First-principles data

1. atomic Br adsorbed on W(110): rev-vdW-DF2 (remark: this method missed its lab check) E$_{ad}$ (negative = bound) -3.90 eV, formation energy ΔE$_f$ with respect to gaseous HBr and H$_2$ -2.22 eV
2. an adlayer of atomic C on Si-terminated NbSi2(10-12), 1.53 nm² cell: optB88-vdW//rev-vdW-DF2 (remark: not checked against measurements; the surface itself rearranges) integral formation energy per adsorbate at 2.0 nm⁻², CH$_4$(g)/H$_2$(g) references 1.79 eV, integral formation energy per adsorbate at 3.9 nm⁻², CH$_4$(g)/H$_2$(g) references 1.97 eV, integral formation energy per adsorbate at 10.4 nm⁻², CH$_4$(g)/H$_2$(g) references 2.14 eV